DFT results

DFT-r2SCAN gives Cr2Ru in Fd-3m an energy of formation of 0.22 eV per atom.
r²SCAN+U predicts that a (0 0 1) slab of triclinic ferrous titanate in P-1, No. 2 (on: cation) has an adsorption energy of H2O on a metal or metalloid ion of -0.77 eV, an adsorption energy of NH3 on a metal or metalloid ion of -0.96 eV and an adsorption energy of H2O on a metal or metalloid ion less that of NH3 of 0.19 eV.
r²SCAN+rVV10 gives tetragonal Al4Bi3As in I-42m, No. 121 a shear modulus of 30 GPa and a Young's modulus of 75 GPa.
DFT-r2SCAN gives ScTi4N5 in Immm a shear modulus of 195 GPa and a Young's modulus of 473 GPa.